When the etch step (*O)SiF3 + COF2(g) → *OCOF + SiF4(g) (COF2 breaking the last Si-O back bond; once the site has reacted with 1 HF) on α-quartz SiO2(0001) with 9.7 × 10¹⁴ F atoms/cm² (1.44 nm² cell) is calculated with r2SCAN+rVV10, the shift in the out-of-plane dipole per cell relative to the pre-step surface (positive toward vacuum, after reaction and loss of any volatile product) is -0.04 e Å.
We ran r2SCAN+rVV10 on the etch step (*Si)GeH2Cl → *SiH + GeHCl(g) (GeHCl leaving) on H-covered Si(111) with one adatom bound to each topmost Si (1.15 nm² cell) (remark: the saddle covers only part of the step) and found that its change in surface-normal dipole per cell at the TS vs. the pre-reaction surface (outward positive) is -0.06 e Å, its Hirshfeld (stockholder) charge of the reacting silicon atom in the activated complex is 0.05 e, its Hirshfeld (stockholder) charge of the reacting germanium atom in the activated complex is 0.17 e and its Hirshfeld (stockholder) charge of the reacting hydrogen atom in the activated complex is -0.06 e.
We ran r2SCAN+rVV10 on the etch step (*N)ZrF3 + H2O(g) → *NH + ZrF3(OH)(g) (H2O breaking the last Zr-N back bond; once the site has reacted with 2 HF; Zr in place of the reacting Si atom; the site also has a dative bond to *NH2) on NH2/NH-terminated β-Si3N4(0001) (6.0 NH2/nm², 6.0 NH/nm²) (1.50 nm² cell) and found that its shift in the out-of-plane dipole per cell relative to the pre-step surface (positive toward vacuum, after reaction and loss of any volatile product) is 0.67 e Å.
When the etch step (*Ge)3Ge(OH) + HF(g) → (*Ge)2GeF(OH) + *GeH (HF breaking the Ge-Ge back bond) on H-covered Ge(111) with one adatom bound to each topmost Ge (1.25 nm² cell) is calculated with r2SCAN+rVV10, the change in surface-normal dipole per cell at the TS vs. the pre-reaction surface (outward positive) is -0.03 e Å, the Hirshfeld (stockholder) charge of the reacting fluorine atom in the activated complex is -0.16 e, the Hirshfeld (stockholder) charge of the reacting hydrogen atom in the activated complex is 0.03 e and the change in surface-normal dipole per cell with products adsorbed vs. the pre-reaction surface (outward positive) is -0.03 e Å.
We ran r2SCAN+rVV10 on a neutral Sn atom on Si's site in H-covered Si(001)-2×1 (2.36 nm² cell) and found that its change in the cell's outward dipole (with Sn in the top atomic layer, from the slab with Sn in the ninth atomic layer) is 0.01 e Å, its change in the cell's outward dipole (with Sn in the second atomic layer, from the slab with Sn in the ninth atomic layer) is 0.01 e Å, its change in the cell's outward dipole (with Sn in the third atomic layer (between the dimer rows), from the slab with Sn in the ninth atomic layer) is 0.02 e Å, its change in the cell's outward dipole (with Sn in the third atomic layer (under a dimer row), from the slab with Sn in the ninth atomic layer) is -0.01 e Å, its change in the cell's outward dipole (with Sn in the fourth atomic layer (between the dimer rows), from the slab with Sn in the ninth atomic layer) is 0.01 e Å and its change in the cell's outward dipole (with Sn in the fourth atomic layer (under a dimer row), from the slab with Sn in the ninth atomic layer) is 0.00 e Å.
When the etch step (*C)3SiF + HF(g) → (*C)2SiF2 + *CH (HF breaking the Si-C back bond) on (0001)-oriented 4H-SiC in which every outermost silicon atom carries one fluorine atom (0.98 nm² cell) is calculated with r2SCAN+rVV10 (remark: on the hexagonally stacked one of this polytype's two terraces), the change in surface-normal dipole per cell with products adsorbed vs. the pre-reaction surface (outward positive) is 0.02 e Å.
When the etch step Cl2(g) → Cl (on 1 Ge) + Cl (on 1 Si) (Cl2 breaking its Cl-Cl bond) on bare Si0.5Ge0.5(100), with buckled dimers (p(2×2)) (1.22 nm² cell) is calculated with r2SCAN+rVV10 (remark: one random arrangement of the alloy), the change in surface-normal dipole per cell with products adsorbed vs. the pre-reaction surface (outward positive) is -0.30 e Å.
When the etch step HF(g) → F (on 1 Zr) + H (on 1 O) (HF splitting its H-F bond, starting over Zr and O) on fluorinated monoclinic ZrO2(-111), with 18.0 F per nm² (1.33 nm² cell) is calculated with r2SCAN+rVV10 (remark: a surface atom is also pulled from its site; the product has a lower form; the surface is metastable, as it has a lower form), the change in surface-normal dipole per cell with products adsorbed vs. the pre-reaction surface (outward positive) is -0.07 e Å.
When the reaction GaCl(g) → GaCl* (adsorption of a growth species) on clean GaP(001)-2×4 with mixed dimers (2.36 nm² cell) is calculated with r2SCAN+rVV10 (remark: a bond of the slab itself opens), the change in the cell's outward dipole (with the molecule adsorbed, from the slab before adsorption) is -0.52 e Å.
When the reaction In (adatom) + Sb (top layer) → In (top layer) + Sb (adatom) (incorporation of an adatom) on clean Si(001)-2×1, with its top layer of Sb (2.36 nm² cell) is calculated with r2SCAN+rVV10, the change in the cell's outward dipole (with In in the top layer, and the Sb atom that it displaced as an adatom nearby, from the slab with In as an adatom) is -0.12 e Å.